First-principles data

Al2In3P3Sb2 [R3m, rhombohedral] by r²SCAN+D3(BJ)-ATM+SOC → calculated E_gap 0.0 eV
Ag3LiSe4Zr [P-43m, cubic] by DD-r²SCANH → calculated E_gap 2.7 eV
CaH4KRb [I4mm, tetragonal], under +1.8% shear between [001] and [100] by revTPSS → calculated E_gap 3.9 eV
Ba3O4Pt [I4/mmm, tetragonal] by HISS (remark: doubtful) → average electron effective mass 0.68 m₀
Ni2TiWZn2 [P-3m1, trigonal] by HSE06 hybrid DFT (remark: without LO-TO splitting) → maximum zone-center phonon frequency (no LO-TO splitting) 300 1/cm
AlAsGaN [Cc, monoclinic] by evGW0@r²SCAN → calculated minimum direct energy gap 2.169 eV
GeH3Rb [P2_1/m, monoclinic] by r2SCAN meta-GGA (remark: doubtful: two programs disagree under PBEsol) → average electron effective mass 0.63 m₀
CuRh2V [Fm-3m, cubic] by vdW-DF-cx (remark: doubtful: the average over energy may be far from the value at the Fermi level itself, and can even change the other way) → DOS near E_F (about ±0.2 eV) 0.438 states/eV per atom